Calculations on the gas-phase reaction Al(CH3CH(CH2)CH3)2(CH2CHCH2) → Al(CH3CH(CH2)CH3)(CH2CHCH2) + CH3CH(CH2)CH3 with a collision-limit estimate on r2SCAN-D4//PBE0-D3(BJ) with Lindemann falloff (remark: not checked against measurements) yield a log10 of an upper bound on the rate constant in s⁻¹ (300 °C, in 100 Pa of N2) of -4.6.

With RPBE//r2SCAN+rVV10, we obtain for the removal of one surface atom as H2O(g) on restructured bare (001) surface of monoclinic HfO2 following uptake of 11.4 HF per nm² (lateral cell area of 1.05 nm²) (remark: not checked against measurements; a rebuilt layer, which a real surface needn't reach; an upper bound) a removal energy (at the easiest site found, with any ligands taken from the surface) of 0.12 eV.

Calculations on an O atom (bonded to 2 In and 1 Ga at 1.85 to 2.21 Å) in amorphous indium gallium oxide with an atomic In:Ga ratio of 3:1 (non-defective cell, melt-quench realization 4) with LAK on r2SCAN geometries (remark: such values missed their lab check; a learned potential made the glass) yield a quadrupole coupling C_Q of ¹⁷O of 4.61 MHz.

Calculations on the band of the antisymmetric C-H stretch of CH3 bonded to N (the higher in wavenumber of 2 such; one mode per cell) at the reacting site after the step Si-H* + Hf(NEtMe)4 → Si-Hf(NEtMe)3* + HNEtMe on Si(100)-(2×1), with one H on each dimer atom (1.2 nm² cell) with rev-vdW-DF2 (remark: the product may have lower forms) yield a mean length of the stretching bonds of 1.102 Å.